Simulation summary

Compound, System, Theory, Remark, Hf 4f7/2 chemical shift referenced to the substrate's own Hf 4f7/2 line [eV]
bare monoclinic HfO2(001), "surface Hf atom (bonded to 5 O, and to N of the adsorbate; 0.6 Å below the adsorbate-free surface's top heavy atom; one of 2 alike) beside reacted Ta(NMe2)5 (split into C8H24N4Ta (on Hf and O) and C2H6N (on Hf)), coverage 0.95 per nm²", HSE06 ΔSCF on r2SCAN+rVV10 geometries, "its lab check passed, but had no case like this; the surface is metastable, as it has a lower form; includes a rearrangement of the slab; other products may be lower; less sure for a transition metal in a compound", -0.49